formula & symmetry & system & observed & method & remark & result \\
\hline
TiZrGe$_2$ & Pmma, #51 & neutral Ge on the Zr site, 32-atom supercell & - & BLYP & - & density of states within about 0.4 eV of the Fermi level 0.586 states/eV per atom \\
ZnCd$_4$Te$_5$ & Imm2, #44 & - & - & DFT-r2SCAN & doubtful: it includes the strain energy of another functional's geometry & formation energy -0.56 eV/atom \\
Sn$_2$S$_3$Se & Ima2, #46 & - & - & DFT-r2SCAN & doubtful: it includes the strain energy of another functional's geometry & formation energy -0.48 eV/atom \\
TiSi & Cmmm, #65 & - & - & DFT (LDA) & - & density of states within about 0.4 eV of the Fermi level 0.594 states/eV per atom \\
monoclinic MoTe$_2$ & - & isolated sheet, 2-layer stack & - & PBE+D3(BJ) & - & cleavage energy 0.61 J/m2 \\
HfSiO$_4$ & F$\bar{4}$3m, #216 & neutral missing O atom, 24-atom simulation cell, with respect to the elemental phases & - & MACE-MPA-0 (machine-learned potential) & - & formation energy 5.75 eV \\
Ni$_8$Hf$_2$AsP$_3$ & Amm2, #38 & - & - & PET-OMat-S (machine-learned potential) & - & formation energy -0.71 eV/atom \\
Al$_6$Cu$_2$Ru & P$\bar{3}$m1, #164 & neutral Al on the Ru site, 36-atom simulation cell, with respect to the elemental phases & - & PW91 & doubtful: it includes the strain energy of another functional's geometry & formation energy 1.32 eV \\
V$_3$Si$_4$As$_2$ & C222, #21 & - & - & PET-MAD-S 1.6 (machine-learned potential) & - & lowest optical phonon at the zone centre (negative if imaginary) 150.5 cm⁻¹ \\
1T-SnSe2 & P-3m1 & Hf substituting for Sn, under -1% of biaxial strain in the (0001) plane, 1 in 9 & undoped SnSe2 (CdI2 type, P-3m1): band gap 1.03 eV (single crystal, 77 K, indirect, forbidden transitions, phonon energy ignored, optical absorption edge) & HSE06@PBE & - & calculated widest gap near the Fermi level 1.209 eV; calculated gap between filled and empty levels 1.209 eV \\
Sn$_3$Zn$_2$O$_8$ & P6$_3$mc, #186 & Zn-site Ga (4-fold site), 1 of 4 replaced & - & DFT-r2SCAN & - & lattice constant a 6.294 Å; lattice constant c 9.355 Å; mean distance from the doped site to its 4 nearest neighbours 1.947 Å; change in volume per atom 1.457 % \\
Cd2Hg2MgZn3Se8 & Cm & - & - & DFT-PBE & - & formation energy -0.62 eV/atom \\
RuCo2 & P-3m1 & - & - & DFT-PBE & not the ground state; doubtful: it includes the strain energy of another functional's geometry & formation energy 0.21 eV/atom \\
CuAu-type PtNi(110) & - & film 7.6 angstroms in thickness & bulk Pt0.5Ni0.5 (alloy, disordered fcc, Fm-3m): band gap 0 eV (a metal, no gap) & DFT (LDA) & - & calculated band gap 0.00 eV \\
Al$_2$TeSe & - & isolated sheet & - & DFT-PBEsol & - & calculated band gap 1.47 eV \\
Zn$_2$SSe & P6$_3$mc, #186 & - & - & HSEsol & - & calculated smallest direct gap 2.385 eV \\
cubic SrF$_2$(111) & - & film 13.5 angstroms in thickness & - & DFT-PBE & - & mean distance to the nearest neighbour 2.524 Å; distance between the film's outermost nuclei 11.79 Å; shortest distance between two atoms 2.516 Å \\
In$_2$SeS & R3m, #160 & isolated sheet, 2-layer stack & - & DFT (LDA) & - & calculated band gap 1.10 eV \\
IrTiSi$_2$ & Pmn2$_1$, #31 & - & - & PET-OMat-S (machine-learned potential) & - & lowest optical phonon at the zone centre (negative if imaginary) 34.05 cm⁻¹ \\
rock-salt CdO & - & Cd-site Al, 1 of 16 replaced & - & DFT-PBEsol & - & density of states within about 0.4 eV of the Fermi level 0.041 states/eV per atom \\
Pb4SOSeTe & P2/m & - & - & MACE-MPA-0 (machine-learned potential) & doubtful: the cell and its end members may not have kept one structure & energy of mixing from Pb4S2SeTe and Pb4O2SeTe in the P2/m structure 36.51 meV/atom \\
L11 PdPt(11$\bar{2}$0) & - & film 5.5 angstroms in thickness & - & DFT-PBE & - & density of states within about 0.2 eV of the Fermi level 1.853 states/eV per atom \\
pyrochroite H$_2$MnO$_2$ & P$\bar{3}$m1, #164 & isolated sheet, 2-layer stack & - & LDA+U & not the ground state & magnetic moment 1.00 μB/atom \\
LaGeSi & I$\bar{4}$m2, #119 & - & - & DFT-PBE & - & formation energy -0.66 eV/atom \\